DFT results

LAK on r2SCAN geometries predicts that a Ga atom (bonded to 5 O; 3.75 Å from the defect) at interstitial H (charge -1; as a hydroxyl; nearest metals Ga at 2.4 Å, Ga at 2.6 Å, Ga at 2.8 Å, Ga at 2.8 Å and Ga at 2.9 Å) in amorphous Ga2O3 (remark: such values missed their lab check; a learned potential made the glass; metals trap two of the electrons) has a quadrupole interaction constant C_Q of the ⁷¹Ga nucleus of 17.1 MHz.
r2SCAN on HSE06 geometries predicts that Mg_{C}-S_{C} in C (Fd-3m, cubic) (charge -1, spin 1/2, about Cs symmetry, nucleus: C with 3 C at 1.47 to 1.52 Å and 1 Mg at 1.80 Å, 2.61 Å from the atom with the most spin) (remark: this charge is never the stable one; probably depends on the cell's size; in a test radical the isotropic part was over 25% off the all-electron value) has a carbon-13 contact hyperfine coupling of 22.8 MHz and a dipolar ¹³C hyperfine coupling constant T (A∥ = a_iso + 2T) of 2.07 MHz.
HISS gives a regular Si-Si bond with added N near the interface of SiO2 on Si0.5Ge0.5(001) strained to Si (1.6 Å into the Si0.5Ge0.5 from interface 1) (remark: one site in one model; one charge is only metastable; the defect moves or rebonds away from this site; its rebonding leaves an atom further out short of a bond; the same calculation in HSE06 missed its lab check) an Et − Ev (+1/0), Si0.5Ge0.5 of 1.00 eV.
LDA on PBEsol geometries gives a random distribution of Ti on the Al sublattice of Cu-Al compound CuAl2 (I4/mcm, tetragonal) (concentration 4% on the aluminum sublattice, 2.9 per 100 sites overall) a N(EF) of 0.36 states/(eV atom).